Y3AsS2(10-10) surface (P-3m1), thickness t = 13.6 Å
functional: r2SCAN
work function Φ: 3.38 eV

Li4Sr3Si2N6 (C2/m), neutral Cu interstitial, 45-atom cell
functional: r2SCAN
calculated largest spacing between adjacent energy levels near the Fermi level: 2.483 eV
calculated energy separation between the highest filled and lowest empty states: 0.000 eV

CrZr2TaC4 (Cmmm), neutral Cr vacancy, 32-atom cell, from the pure elements
functional: r2SCAN
formation enthalpy: 4.78 eV

Zr4CuGa (P4/mcc)
functional: r2SCAN
unit-cell parameter a: 6.720 angstrom
unit-cell edge length c: 5.252 angstrom
crystal density: 6.975 g cm⁻³
average nearest-neighbor distance: 2.768 angstrom
closest atom–atom distance: 2.626 angstrom

Ag3SiTe4 (Pmn21), neutral Si vacancy, 32-atom cell, from the pure elements
functional: r2SCAN
remark: doubtful: it includes the strain energy of another functional's geometry
formation enthalpy: 1.61 eV

TiW2Mn (F-43m), Cr substituting for Mn, 1 in 8
functional: r2SCAN
substitution energy: 0.15 eV

TmNiSb(110) surface (F-43m), thickness t = 4.4 Å
functional: PBEsol
work function Φ: 3.10 eV

AsP (R-3m), sheet, 1 layer
functional: r²SCAN+D3(BJ)
average nearest-neighbor distance: 2.366 angstrom
vertical distance between the top and bottom atoms: 1.301 angstrom
unit-cell parameter a: 3.423 angstrom